Computed values

Compound; Space group; Method; Conduction-band density of states effective mass [m_0]; Electron effective mass in the lightest direction [m_0]; Heaviest principal electron mass [m_0]; Energy of the next band above the CBM at the same k-point, relative to the CBM [eV]; Hole DOS mass [m_0]; Effective hole mass mh* along the direction of smallest mass [m_0]
BaHf(BO₃)₂; #148; DFT-r2SCAN; 1.43; 0.91; 2.78; 0.50; 3.93; 2.50